Cu6BiAsS8 (F-43m, #216)
functional: HSE06 hybrid DFT
remark: doubtful: it includes the strain energy of another functional's geometry
mixing enthalpy with respect to P-43m Cu3AsS4 and P-43m Cu3BiS4: 21.93 meV per atom